Calculated properties

At the r²SCAN level, NdNiAl<sub>4</sub> (space group Cmcm, #63) shows a heat of formation of -0.57 eV atom⁻¹.

At the r²SCAN level, NaBa<sub>2</sub>N (space group R3m, #160) shows a magnetization M of 0.00 μB/atom.

According to r²SCAN, the Sc<sub>2</sub>Fe<sub>3</sub>Al (11-22) surface (space group P6<sub>3</sub>/mmc, #194) has a workfunction of 3.73 eV.

At the r²SCAN level, D022 VPt<sub>3</sub> (space group I4/mmm, #139) shows a compression modulus of 256 GPa.

According to HSE, HfSe<sub>2</sub>S (space group P2<sub>1</sub>/m, #11) has a calculated lowest direct bandgap of 1.47 eV and a bandgap calculated with spin–orbit coupling (SOC) of 1.20 eV.

At the r²SCAN+DMFT at 600 K with a fixed double counting level, MnFeAs (space group P-62m, #189) shows a magnetic-ion share of the DMFT DOS at the gap edge where that share is smaller (0 if gapless or if a wide band sets the gap) of 0.00 % and a DMFT lasting moment m averaged over the Fe sites of 0.93 μB.

At the the RPA on formation and cohesion (on r²SCAN's orbitals) level, NiAs-type IrSn shows an atomisation energy per atom within the random phase approximation (RPA) of 5.58 eV atom⁻¹.

According to r²SCAN, the Sr<sub>2</sub>MgH<sub>6</sub> (0001) surface (space group P-3m1, #164) has a VBM depth below vacuum of 3.91 eV.

At the the RPA on formation and cohesion (on r²SCAN's orbitals) level, orthorhombic BiTaO<sub>4</sub> shows an atomisation energy per atom within the random phase approximation (RPA) of 5.79 eV atom⁻¹ and a RPA-calculated E<sub>form</sub> of -2.39 eV atom⁻¹.

According to DD-r²SCANH with spin-orbit coupling, cubic GaAs has a calculated bandgap energy of 1.36 eV. When it is measured, the band gap is 1.43 eV (bulk).

At the r²SCAN level, Al<sub>2</sub>(CN<sub>2</sub>)<sub>3</sub> (space group R-3c, #167) shows a mass per unit volume of 2.47 g cm⁻³, a decomposition energy (negative if stable) of 70 meV atom⁻¹ and a cohesive energy (E<sub>coh</sub>) of 5.87 eV atom⁻¹.

At the r²SCAN+rVV10 level, Suzuki-type Li<sub>6</sub>MgBr<sub>8</sub> (space group Fm-3m, #225) shows a modulus of rigidity (G) of 18 GPa and a modulus of elasticity in tension of 44 GPa.

At the r²SCAN+rVV10 level, SrAu2Se2 (space group I41/amd) shows a magnetization M of 0.00 μB/atom.

At the r²SCAN+rVV10 level, Ti<sub>3</sub>Zn<sub>2</sub>Ga (space group Cmmm, #65) shows a compression modulus of 121 GPa.

At the r²SCAN level, TiO(SO<sub>4</sub>) (space group P2<sub>1</sub>2<sub>1</sub>2<sub>1</sub>, #19) shows a heat of formation of -2.23 eV atom⁻¹. In experiments on TiO(SO4) (phase not stated), the formation enthalpy is -1637 kJ/mol (298 K).

At the r²SCAN level, the Sc<sub>2</sub>FeRh<sub>5</sub>B<sub>2</sub> (311) surface (space group P4/mbm, #127) shows a workfunction of 4.22 eV.

According to r²SCAN+U, MgHg<sub>2</sub>Se<sub>3</sub> (space group Cmc2<sub>1</sub>, #36) has a calculated bandgap energy of 0.66 eV.

According to r²SCAN, PdSe (space group P6<sub>3</sub>/mmc, #194) has a magnetization M of 0.00 μB/atom.

At the AFQMC on cohesion (with the RPA's size correction) level, GeS (space group Cmcm, #63) shows an AFQMC cohesive energy of 3.663 eV atom⁻¹ and a fraction of the cohesive energy due to electron correlation of 58 %. In the lab, GeS (Pnma) shows a cohesive energy of 715 kJ/mol (heats of formation).

According to r²SCAN+DMFT at 600 K with a fixed double counting, paramagnetic, YCo6Ga6 (space group Immm) has a band gap of the paramagnetic state from DMFT of 0.0 eV, a maximum root-mean-square z component of the instantaneous local moment in DMFT of 1.50 μB and a largest PM-state long-lived site magnetic moment along one axis calculated with DMFT of 0.53 μB.

At the r²SCAN level, the (12-33) surface of Fe7Co2 (space group P-3m1) shows a surface formation energy of 2.78 J/m².

According to HSE, SrAg<sub>2</sub>S<sub>2</sub> (space group P-3m1, #164) has a calculated lowest direct bandgap of 1.85 eV.

According to r²SCAN, the MnFe<sub>2</sub>Co<sub>3</sub> (111) surface (space group P4/mmm, #123) has a surface formation energy of 2.89 J/m².

At the r²SCAN+U level, ZnCoF<sub>6</sub> (space group R-3, #148) shows a mean atomic volume of 11.2 Å³/atom.